crystal & space group & case & theory & remark & result \\
\hline
anatase-phase TiO2 in which 1 Al and 1 V replace Ti atoms in a cell of 16 formula units & - & lowest in energy of the arrangements tried, cell shape and volume relaxed, space group P1 & DFT (PBEsol) & not checked against measurements & lowest zone-centre optical mode frequency (48-atom cell, LO–TO splitting neglected) 71 cm⁻¹; max. optical phonon freq. at Γ (48-atom cell, no NAC) 845 cm⁻¹ \\
the reaction CH2C(CH2)NH2* → CH2C(CH2)NH* + H* on Si-terminated NiSi2(111) & - & - & RPBE//rev-vdW-DF2 & not checked against measurements & energy of reaction with all species adsorbed separately -0.22 eV \\
gaseous GeF(dmamp) & - & name: (1-dimethylamino-2-methyl-2-propoxo)fluorogermanium & binary-encounter-Bethe (BEB) theory on Hartree-Fock orbitals with an ωB97M-V threshold & not checked against measurements & total electron ionization cross section at 10 eV 0.239 Å²; total electron ionization cross section at 12 eV 0.691 Å²; total electron ionization cross section at 15 eV 2.04 Å²; total electron ionization cross section at 20 eV 6.26 Å²; total electron ionization cross section at 30 eV 13.4 Å²; total electron ionization cross section at 50 eV 20.0 Å² \\
beta-Ga2O3 & C2/m & N on O's site, in its lowest form at each charge & HSE06 hybrid DFT & the supercell may bias an open shell's anisotropy; its two charges lie on unlike sites or axes; not checked against measurements & (0/-1) charge transition level above the VBM at -1.5% hydrostatic volume change 2.503 eV; (0/-1) charge transition level above the VBM at +1.5% hydrostatic volume change 2.447 eV; (0/-1) charge transition level above the VBM at -2% biaxial strain in the (001) plane 2.494 eV; (0/-1) charge transition level above the VBM at +2% biaxial strain in the (001) plane 2.378 eV; Fermi level above E_V at which the stable charge state changes between 0 and -1, at -1% strain under uniaxial stress along [100] 2.487 eV; Fermi level above E_V at which the stable charge state changes between 0 and -1, at +1% strain under uniaxial stress along [100] 2.461 eV \\
amorphous In2O3 & - & O atom (neighbours In at 2.09 Å (which has 4 O), In at 2.19 Å (5 O), In at 2.37 Å (6 O), In at 2.46 Å (6 O); 2.35 Å from the defect) at an O vacancy (charge +1; the missing O was bonded to 4 In; nearest metals In at 2.0 Å, In at 2.2 Å, In at 2.3 Å, In at 2.7 Å and In at 3.4 Å) & r2SCAN meta-GGA & a learned potential made the glass; it may ionize in a larger cell; this form is never the stable one in HSE06 & atomic s spin population ρ_s in the PAW sphere 0.004 electrons; p contribution to the atom's net spin in its projector augmented-wave (PAW) sphere 0.044 electrons \\
gas-phase dissociation RhCp(CO)(py) → RhCp(py) + CO & - & py: pyridine & PBE0-D3(BJ)//ωB97X-D3(BJ) & not checked against measurements & bond dissociation energy (BDE) at 0 K 1.50 eV \\
HfSi2 & Cmcm & Hf-Si divacancy & DFT (PBEsol) & the same calculation in r2SCAN missed its lab check on diffusion in compounds & effective energy of formation of the defect at 300 °C, stoichiometric crystal 1.99 eV \\
amorphous InGaZnO4 of low density (5.24 g/cm³) & - & In atom (neighbours O at 2.11, 2.13, 2.19, 2.41 and 2.41 Å; H at 1.92 Å; nearest metal Ga at 2.97 Å; 1.92 Å from the defect) at an O vacancy holding two H (charge 0; as two H on metals; the missing O was bonded to 2 In and 2 Zn; nearest metals Zn at 2.1 Å, In at 2.2 Å, Zn at 2.6 Å, In at 3.2 Å and Ga at 3.4 Å) & r2SCAN meta-GGA & such values missed their lab check, which had only other elements; a learned potential made the glass; includes a lasting rearrangement of the glass; the sign means little, as η is near 1 & ¹¹⁵In nuclear quadrupole coupling constant (C_Q) 215 MHz; η_Q 0.97 \\